At the r²SCAN level, a neutral titanium-site vacancy (V_Ti) in orthorhombic Ti2Co2In (Cmmm) (at the Ti-rich extreme) (remark: ends as Co on Ti's site beside a vacancy of Co) shows a ΔEf of 2.9 eV.